First-principles data

formula, space group, functional, result
C22H12S4, C2/c, r2SCAN+rVV10, mean Bader charge (C) -0.08 e; mean Bader charge (H) 0.06 e; mean Bader charge (S) 0.27 e
MnSc2Zn3, P63/mmc, r2SCAN, mean Bader charge (Sc) 1.43 e; mean Bader charge (Mn) -0.37 e; mean Bader charge (Zn) -0.83 e
Te2Y7Zn2, Imm2, r2SCAN, mean Bader charge (Y) 1.21 e; mean Bader charge (Zn) -2.47 e; mean Bader charge (Te) -1.76 e
cubic CaTiO3, Pm-3m, r2SCAN, mean Bader charge (Ca) 1.65 e; mean Bader charge (Ti) 2.35 e; mean Bader charge (O) -1.33 e
C18H7F5, C2/c, r2SCAN+rVV10, mean Bader charge (C) 0.16 e; mean Bader charge (H) 0.07 e; mean Bader charge (F) -0.67 e
CrIrSiV, F-43m, r2SCAN, mean Bader charge (V) 1.10 e; mean Bader charge (Cr) 0.32 e; mean Bader charge (Ir) -1.75 e; mean Bader charge (Si) 0.33 e
BrIK, C2/m, r2SCAN+rVV10, mean Bader charge (K) 0.84 e; mean Bader charge (I) -0.11 e; mean Bader charge (Br) -0.73 e
Nb8PdSb4Si2, I-42m, r2SCAN, mean Bader charge (Nb) 0.76 e; mean Bader charge (Pd) -0.50 e; mean Bader charge (Si) -1.10 e; mean Bader charge (Sb) -0.84 e
cesium manganate(VI), Pnma, r2SCAN+U, mean Bader charge (Cs) 0.89 e; mean Bader charge (Mn) 1.99 e; mean Bader charge (O) -0.95 e
BaCdSbF, P4/nmm, r2SCAN+rVV10, mean Bader charge (Ba) 1.55 e; mean Bader charge (Cd) 0.29 e; mean Bader charge (Sb) -0.97 e; mean Bader charge (F) -0.87 e
Ba2NiRh2, Immm, r2SCAN, mean Bader charge (Ba) 1.08 e; mean Bader charge (Ni) -0.37 e; mean Bader charge (Rh) -0.90 e
ZrPd7Ge2, I4/mmm, r2SCAN, mean Bader charge (Zr) 1.84 e; mean Bader charge (Pd) -0.40 e; mean Bader charge (Ge) 0.46 e
AsMnTi, Pnma, r2SCAN, mean Bader charge (Ti) 1.31 e; mean Bader charge (Mn) 0.23 e; mean Bader charge (As) -1.54 e
Lu2Mo3O12, C2/c, r2SCAN, mean Bader charge (Lu) 2.31 e; mean Bader charge (Mo) 2.79 e; mean Bader charge (O) -1.08 e
N2O11Ra2Ti6, Cm, r2SCAN, mean Bader charge (Ra) 1.67 e; mean Bader charge (Ti) 2.26 e; mean Bader charge (O) -1.26 e; mean Bader charge (N) -1.53 e
IrMnMoSi, F-43m, r2SCAN, mean Bader charge (Mo) 0.31 e; mean Bader charge (Mn) 0.68 e; mean Bader charge (Ir) -1.35 e; mean Bader charge (Si) 0.36 e
InIrLi2, F-43m, r2SCAN, mean Bader charge (Li) 0.85 e; mean Bader charge (Ir) -1.79 e; mean Bader charge (In) 0.09 e
Cl6Tl2U, P21/c, r2SCAN+U, mean Bader charge (Tl) 0.79 e; mean Bader charge (U) 2.42 e; mean Bader charge (Cl) -0.67 e
AuInLaMg2, I4mm, r2SCAN, mean Bader charge (La) 1.52 e; mean Bader charge (Mg) 1.42 e; mean Bader charge (Au) -2.51 e; mean Bader charge (In) -1.84 e
Ga5Pt3Si, C2/c, r2SCAN, mean Bader charge (Pt) -1.49 e; mean Bader charge (Ga) 0.71 e; mean Bader charge (Si) 0.95 e
orthorhombic SnTi3, -, r2SCAN, mean Bader charge (Ti) 0.57 e; mean Bader charge (Sn) -1.71 e
AuF6Sn, P-1, r2SCAN+rVV10, mean Bader charge (Au) 1.30 e; mean Bader charge (Sn) 2.83 e; mean Bader charge (F) -0.69 e
InS2Ti, C2/m, r2SCAN, mean Bader charge (In) 0.44 e; mean Bader charge (Ti) 1.78 e; mean Bader charge (S) -1.11 e
YAuAl2, Cmcm, r2SCAN, mean Bader charge (Y) 1.60 e; mean Bader charge (Au) -3.10 e; mean Bader charge (Al) 0.75 e
NbPd9V2, P4/mmm, r2SCAN, mean Bader charge (Nb) 1.53 e; mean Bader charge (V) 1.24 e; mean Bader charge (Pd) -0.45 e
CsH4NO, C2/m, r2SCAN+rVV10, mean Bader charge (Cs) 0.86 e; mean Bader charge (O) -1.32 e; mean Bader charge (N) -1.30 e; mean Bader charge (H) 0.44 e
C26H36N2O6P2, P-1, r2SCAN+rVV10, mean Bader charge (C) 0.10 e; mean Bader charge (H) 0.04 e; mean Bader charge (P) 3.79 e; mean Bader charge (O) -1.43 e; mean Bader charge (N) -1.60 e
YRhIn4Ga, P4/mmm, r2SCAN, mean Bader charge (Y) 1.49 e; mean Bader charge (Rh) -1.00 e; mean Bader charge (In) 0.04 e; mean Bader charge (Ga) -0.64 e
Fr2MnVS4, C2/c, r2SCAN+rVV10, mean Bader charge (Fr) 0.84 e; mean Bader charge (Mn) 1.11 e; mean Bader charge (V) 1.51 e; mean Bader charge (S) -1.07 e
C2H7Cl2MnNO2, C2/c, r2SCAN+U+rVV10, mean Bader charge (N) -1.19 e; mean Bader charge (H) 0.31 e; mean Bader charge (Mn) 1.51 e; mean Bader charge (C) 0.82 e; mean Bader charge (O) -1.31 e; mean Bader charge (Cl) -0.76 e
GeBrF, P21/m, r2SCAN+rVV10, mean Bader charge (Ge) 1.31 e; mean Bader charge (Br) -0.54 e; mean Bader charge (F) -0.77 e
Bi4NiPt, P2/m, r2SCAN+rVV10, mean Bader charge (Ni) -0.37 e; mean Bader charge (Pt) -0.91 e; mean Bader charge (Bi) 0.32 e